Q: What does DFT-r2SCAN give for a neutral bismuth-on-strontium antisite defect (Bi_Sr) (site 2 of 4) in tetragonal Bi4Sr10O3 [I4/mmm, No. 139] (supercell size: 34 atoms, reference: pure elements) (remark: doubtful)?
A: The defect formation energy is -0.59 eV.

Task: estimate the DFT-PBEsol result for a neutral Ti-on-Mo antisite (site 1 of 5) in Ti2VMo5N4 [Pmm2] (24-atom cell, from the pure elements).
Answer: defect formation energy -1.52 eV

Task: estimate the HISS+SOC result for the cubic CaBa2TeO6(110) surface [Fm-3m, No. 225] (film thickness 5.9 Å).
Answer: electron affinity 2.37 eV

Q: What does TASK give for the neutral boron vacancy (V_B) in trigonal TaTi2B6 [P-31m, No. 162] (periodic cell with 27 atoms)?
A: The density of states within about 0.4 eV of the Fermi level is 0.141 states/eV per atom.